crystal & space group & theory & V/N [Å³/atom] \\
\hline
YMoB3 & Cmcm & DFT-PBE & 11.2 \\